- intermetallic SrFeGa₄ (Pmma, No. 51), germanium-for-gallium substitution (Ge_Ga) (4-fold site), 1 in 16: r²SCAN+rVV10 (remark: doubtful: a label or description may not fit the structure that was computed) net spin moment of the cell 6.071 μB
- HfTiGe (I4/mmm): GGA-PBEsol density of states within about 0.2 eV of the Fermi level 0.863 states/eV per atom, shear modulus (Hill average) 70.11 GPa, Young's modulus (Hill average) 180.5 GPa, elastic constant C11 186.1 GPa, elastic constant C12 135.4 GPa, elastic constant C13 84.50 GPa
- rubidium gold sulfide RbAuS₂ (P4/mbm, No. 127): HSE06 hybrid DFT volume 27.4 Å³ per atom
- tantalum iron germanide TaFeGe (Pnma, No. 62), (010) surface plane, 3.8 Å film: r2SCAN meta-GGA (remark: doubtful) work function 4.40 eV
- intermetallic VCr₂Mn(110) surface (F-43m, No. 216), 4.0 Å film: r2SCAN meta-GGA (remark: doubtful) magnetic moment 0.10 μB per atom
- NbRh8 (I4/mmm), (001) surface, 3.8 Å film: r2SCAN meta-GGA density of states within about 0.2 eV of the Fermi level 1.891 states/eV per atom
- intermetallic Ti₂CrAg (P4/mmm, No. 123): MS0 density of states within about 0.2 eV of the Fermi level 0.820 states/eV per atom, mean Fermi velocity 3.199 10⁵ m/s
- Si3C (P-1): GGA-PBEsol density of states within about 0.4 eV of the Fermi level 0.224 states/eV per atom
- palladium copper arsenide Pd₆CuAs (I4/mmm, No. 139), (100) surface plane, 8.1 Å film: r2SCAN meta-GGA density of states within about 0.2 eV of the Fermi level 0.709 states/eV per atom
- intermetallic MgAgSn(110) surface (I4/mmm, No. 139), 6.8 Å film: r2SCAN meta-GGA surface energy 0.72 J/m²
- intermetallic Ni₂Cu₅Al (Pbam, No. 55), neutral nickel monovacancy (V_Ni), 32-atom cell, from the pure elements: GGA-PBEsol formation energy 1.49 eV
- RbLi2YCl6 (R-3), (11-20) surface, 9.7 Å film: GGA-PBEsol theoretical band gap 4.53 eV
- magnesium nickel phosphide MgNiP (P4/nmm, No. 129), (100) surface plane, 7.5 Å film: GGA-PBEsol density of states within about 0.2 eV of the Fermi level 0.580 states/eV per atom
- KCl2 (C2/m), (001) surface, 8.8 Å film: DFT-LDA ionization energy 7.07 eV
- palladium platinum telluride Pd₈PtTe₆ (Cm, No. 8), close pair: HSE06 hybrid DFT density of states within about 0.4 eV of the Fermi level 0.438 states/eV per atom
- intermetallic Mn₃Pd₄Zn (I4/mmm, No. 139), indium-for-zinc substitution (In_Zn), 1 in 4: r2SCAN meta-GGA substitution energy 0.08 eV
- ditin trisulfide, neutral tin monovacancy (V_Sn) (6-fold site) in a sheet, 30-atom cell: PBEsol+D3(BJ) (remark: doubtful) electron affinity 4.35 eV
- Si4C3Ge (Pmn21), (100) surface, 8.0 Å film: GGA-PBEsol theoretical band gap 0.21 eV
- palladium niobium telluride PdNb₂Te₆ (C2/m, No. 12): r²SCAN+D3(BJ) volume 27.1 Å³ per atom
- SrRuRhP2 (I-4m2), K substituting for Sr, 1 in 5: GGA-PBEsol density of states within about 0.4 eV of the Fermi level 0.312 states/eV per atom
- CdI2-type SiS2 (P-3m1), Mo substituting for Si, 1 in 9: r²SCAN+rVV10 net spin moment of the cell 2 μB, largest spin moment on one atom 1.381 μB
- Ti3ZnAl (Cmcm): r2SCAN meta-GGA lattice constant a 3.952 Å, lattice constant b 20.48 Å, lattice constant c 3.947 Å, density 4.906 g/cm³, mean distance to the nearest neighbour 2.793 Å, shortest distance between two atoms 2.793 Å
- yttrium hypocarbide electride (R-3m, No. 166), neutral yttrium monovacancy (V_Y), 36-atom cell: r2SCAN meta-GGA mean outward shift of the defect site's first shell of neighbours 0.294 Å, largest shift of a host atom 0.319 Å
- NiCu2Al2, (010) film, about 7 Å thick ({001} on the underlying tetragonal axes), with In for the outermost Al: SG4 theoretical band gap 0.00 eV
- gallium monosulfide (C2/m, No. 12): r²SCAN+D3(BJ) theoretical band gap 2.26 eV; vs experimental value: GaS (phase not stated): band gap 2.5 eV (indirect, bulk)
- europium magnesium hydride EuMg₂H₆ (P4/mmm, No. 123): GGA-PBEsol lattice constant a 3.670 Å, lattice constant c 7.973 Å
- Mg₄ZnSTe₄ (P1, No. 1): SCAN0 onset of strong absorption (10 per μm) 4.667 eV, reflectance at 589 nm 15.06 %, refractive index at 589 nm 2.268, extinction coefficient at 589 nm 0.000, refractive index at 193 nm 2.950, extinction coefficient at 193 nm 2.207
- Hf₃SnSe₆Te₂ (Cm, No. 8), two-dimensional (2D) nanosheet, 2 layers: rVV10 density of states within about 0.2 eV of the Fermi level 0.272 states/eV per atom
- InGa₂AsSb₂ (Pm, No. 6): HSE06 hybrid DFT theoretical widest gap near the Fermi level 0.299 eV, theoretical gap between filled and empty levels 0.299 eV
- ZrCuSiP(100) surface (P4/nmm, No. 129), 7.1 Å film: r2SCAN meta-GGA density of states within about 0.2 eV of the Fermi level 0.422 states/eV per atom
- scandium zirconium nitride Sc₂Zr₃N₄ (P-3m1, No. 164): r2SCAN meta-GGA volume 13.1 Å³ per atom
- YIn3Te4 (R-3m), neutral Y vacancy, 32-atom cell, from the pure elements: r2SCAN meta-GGA formation energy 3.80 eV